First-principles data

compound  system  theory  remark  Ru 3d5/2 chemical shift referenced to the substrate's own Ru 3d5/2 line [eV]  initial-state Ru 3d5/2 chemical shift referenced to the substrate signal [eV]  Ru 3d5/2 XPS shift due to final-state effects, measured from the substrate's own peak [eV]
bare, unpassivated (110) RuAl  surface Ru atom (bonded to H, 6 Al and 4 Ru, and to 2 C of the adsorbate; 0.2 Å above the adsorbate-free surface's top heavy atom) beside intact adsorbed acetylacetone (enol), adsorbed at an areal density of 1.00/nm²  r2SCAN ΔSCF on r2SCAN+rVV10 geometries  its lab check passed, but had no case like this  0.25  0.27  -0.02